| crystal | system | functional | remark | apparent activation barrier, referenced to the gas-phase reactant [eV] |
|---|---|---|---|---|
| HCOOH(ads) → HCOO(ads) + H(ads) on Ir(111) with 1.9 nm⁻² of preadsorbed hexafluoroacetylacetonate | 1.61 nm² cell, hfac: hexafluoroacetylacetonate | RPBE//rev-vdW-DF2 | any barrier to entering the layer is left out | 0.66 |
| the reaction Ru(MeCp)2* → Ru(MeCp)* + (MeCp)* on Ru(0001) precovered with 7.5 CO per nm² | 1.59 nm² cell | optB88-vdW//rev-vdW-DF2 | the same calculation in rev-vdW-DF2 missed its lab check on clean surfaces' barriers; any barrier to entering the layer is left out | -0.20 |
| N2H4(ads) → NH2NH(ads) + H(ads) on Mo(321) at a (CH3)3CN precoverage of 3.0 nm⁻² | lateral cell area: 1.67 nm² | rev-vdW-DF2 | this method missed its lab check on clean surfaces' barriers; the layer has a lower arrangement that the search missed; the search may have missed a lower arrangement of the layer; any barrier to entering the layer is left out | -1.04 |